r2SCAN+rVV10 on rescaled r2SCAN geometries run on tetragonal copper dialuminide [I4/mcm, no. 140], V_Cu–C complex (remark: not checked against measurements) finished: base-10 logarithm of the number of vacancies per host atom needed to bind half of the carbon atoms at 100 °C = -6.9, base-10 logarithm of the number of vacancies per host atom needed to bind half of the carbon atoms at 400 °C = -4.5, base-10 logarithm of the number of vacancies per host atom needed to bind half of the carbon atoms at 800 °C = -3.3
RPBE on rescaled r2SCAN geometries run on cubic trinickel aluminide [Pm3̄m, no. 221], V_Al–C complex (remark: not checked against measurements; run without spin, though r2SCAN would give the crystal moments) finished: base-10 logarithm of the number of vacancies per host atom needed to bind half of the carbon atoms at 100 °C = -3.4, base-10 logarithm of the number of vacancies per host atom needed to bind half of the carbon atoms at 400 °C = -2.5, base-10 logarithm of the number of vacancies per host atom needed to bind half of the carbon atoms at 800 °C = -2.2
r2SCAN+rVV10 on rescaled r2SCAN geometries run on cubic elemental tantalum [Im3̄m, no. 229], C bound to a monovacancy (remark: not checked against measurements) finished: base-10 logarithm of the number of vacancies per host atom needed to bind half of the carbon atoms at 100 °C = -7.0, base-10 logarithm of the number of vacancies per host atom needed to bind half of the carbon atoms at 400 °C = -4.3, base-10 logarithm of the number of vacancies per host atom needed to bind half of the carbon atoms at 800 °C = -3.0
r2SCAN+rVV10 on rescaled r2SCAN geometries run on cubic platinum [Fm3̄m, no. 225], C bound to a monovacancy (remark: not checked against measurements; run without spin, though r2SCAN would give the crystal moments) finished: base-10 logarithm of the number of vacancies per host atom needed to bind half of the carbon atoms at 100 °C = -3.4, base-10 logarithm of the number of vacancies per host atom needed to bind half of the carbon atoms at 400 °C = -2.2, base-10 logarithm of the number of vacancies per host atom needed to bind half of the carbon atoms at 800 °C = -1.7
RPBE on rescaled r2SCAN geometries run on cubic cobalt monosilicide [P2₁3, no. 198], V_Si–C complex (remark: not checked against measurements) finished: base-10 logarithm of the number of vacancies per host atom needed to bind half of the carbon atoms at 100 °C = -37.7, base-10 logarithm of the number of vacancies per host atom needed to bind half of the carbon atoms at 400 °C = -21.1, base-10 logarithm of the number of vacancies per host atom needed to bind half of the carbon atoms at 800 °C = -13.4
r2SCAN run on tetragonal titanium trialuminide [I4/mmm, no. 139], V_Al–C complex, the lowest of the inequivalent Al sites (remark: not checked against measurements) finished: base-10 logarithm of the number of vacancies per host atom needed to bind half of the carbon atoms at 100 °C = -8.3, base-10 logarithm of the number of vacancies per host atom needed to bind half of the carbon atoms at 400 °C = -5.0, base-10 logarithm of the number of vacancies per host atom needed to bind half of the carbon atoms at 800 °C = -3.5
RPBE on rescaled r2SCAN geometries run on W [Im-3m], C trapped at a vacancy (remark: not checked against measurements) finished: base-10 logarithm of the number of vacancies per host atom needed to bind half of the carbon atoms at 100 °C = -27.3, base-10 logarithm of the number of vacancies per host atom needed to bind half of the carbon atoms at 400 °C = -15.3, base-10 logarithm of the number of vacancies per host atom needed to bind half of the carbon atoms at 800 °C = -9.8
PBEsol on rescaled r2SCAN geometries run on Ti2N [P42/mnm], C trapped at a vacancy of N (remark: not checked against measurements; the lowest interstitial has a host atom off its site, which may take a high barrier to reach; in the undisturbed crystal it would dissolve less, bind to vacancies much more strongly and perhaps move faster) finished: base-10 logarithm of the number of vacancies per host atom needed to bind half of the carbon atoms at 100 °C = -27.8, base-10 logarithm of the number of vacancies per host atom needed to bind half of the carbon atoms at 400 °C = -15.1, base-10 logarithm of the number of vacancies per host atom needed to bind half of the carbon atoms at 800 °C = -9.2